Computed values

- reaction Mo((CH3)3CNH)((CH3)3CN)(NH)* + H* → Mo((CH3)3CN)(NH)* + (CH3)3CNH2* on Mo/N-terminated β-Mo2N(001): harmonic transition-state theory on RPBE//rev-vdW-DF2 (remark: the program warned about an electronic state) log10 of the backward rate constant in site⁻¹ s⁻¹ at 300 °C and unit coverages -2.7
- N2H4* → NH2NH* + H* on Ru(0001) already carrying 9.8 × 10¹⁴ NH/cm², supercell area of 1.02 nm²: harmonic transition-state theory on RPBE//rev-vdW-DF2 (remark: the layer rearranges into a higher form than its reference, and a lower one may exist) log10 of the backward rate constant in site⁻¹ s⁻¹ at 300 °C and unit coverages 11.3, log10 of the reactive sticking coefficient at 300 °C, neglecting site blocking by the layer -14.5
- decomposition of surface-bound SiF3CH3 to surface-bound SiF2CH3 and fluorine adatom on Mo(110): harmonic transition-state theory on RPBE//rev-vdW-DF2 (remark: DFT didn't follow the whole path) log10 of the backward rate constant in site⁻¹ s⁻¹ at 300 °C and unit coverages 3.1, log10 of the reaction probability per gas-surface collision at 300 °C -12.5
- fragmentation of surface-bound SiH3SiH2 into surface-bound SiH3 and SiH2 on the silicon-terminated (10-11) face of MoSi2 in its hexagonal form: harmonic transition-state theory on rev-vdW-DF2 (remark: this method missed its lab check on barriers; further bonds break past the saddle) log10 of the backward rate constant in site⁻¹ s⁻¹ at 300 °C and unit coverages 5.8
- surface reaction CH2NH(ad) → CH2(ad) + NH(ad) on Si-terminated TiSi2(021) (C49 phase, axis order a < c < b): harmonic transition-state theory on optB88-vdW//rev-vdW-DF2 (remark: the same calculation in rev-vdW-DF2 missed its lab check on barriers) log10 of the backward rate constant in site⁻¹ s⁻¹ at 300 °C and unit coverages -1.2, log10 of the reaction probability per gas-surface collision at 300 °C 0.0
- the reaction SiHOCH3* → SiOCH3* + H* on Si-terminated NbSi2(10-12): harmonic transition-state theory on r2SCAN+rVV10//rev-vdW-DF2 (remark: the same calculation in rev-vdW-DF2 missed its lab check on barriers) log10 of the backward rate constant in site⁻¹ s⁻¹ at 300 °C and unit coverages 8.9
- decomposition of surface-bound AlHCl2 to surface-bound AlCl2 and hydrogen adatom on Rh(111): harmonic transition-state theory on optB88-vdW//rev-vdW-DF2 (remark: the same calculation in rev-vdW-DF2 missed its lab check on barriers) log10 of the backward rate constant in site⁻¹ s⁻¹ at 300 °C and unit coverages 12.9, log10 of the reaction probability per gas-surface collision at 300 °C 0.0
- the reaction Al(acac)I2* → AlI2* + acac* on Al-terminated θ-CuAl2(001), acac: acetylacetonate: harmonic transition-state theory on RPBE//rev-vdW-DF2 (remark: the surface itself rearranges; DFT didn't follow the whole path) log10 of the backward rate constant in site⁻¹ s⁻¹ at 300 °C and unit coverages 3.4
- the reaction CH2CH* → CH2* + CH* on Si-terminated TaSi2(10-12): harmonic transition-state theory on rev-vdW-DF2 (remark: this method missed its lab check on barriers; the surface itself rearranges) log10 of the backward rate constant in site⁻¹ s⁻¹ at 300 °C and unit coverages 3.9